{"formula": "asymmetric CSL boundary of fcc Rh with an C interstitial, Σ75, 52.2°, (3 -4 0)/(2 -11 10)", "case": "position 128 in the MLIP stability order of 141 sites (most stable = 1), coverage of 0.92 solute atoms per nm²", "xc": "RPBE", "remark": "not checked against measurements", "energy change on moving the solute from its most stable site in bulk Rh to this site (negative if bound) [eV]": 0.78}